Simulation summary

Task: estimate the DFT-PBEsol result for a Bi atom occupying a Si lattice site (BiSi) (next to 2 Ge and 2 Si) in tetragonal ordered Si₀.₇₅Ge₀.₂₅ in P4̄m2 (1 out of 24).
Answer: calculated max. energy gap near E_F 0.270 eV and calculated gap between the highest occupied and lowest unoccupied levels 0.000 eV

Q: What does DFT-PBE give for a Ga atom occupying a W lattice site (GaW) in a sheet of WSe₂ (1 out of 12) (remark: doubtful: the moment doesn't fit the electron count, so bands are partly filled on this k-mesh)?
A: The calculated max. energy gap near E_F is 0.867 eV and the calculated gap between the highest occupied and lowest unoccupied levels is 0.000 eV.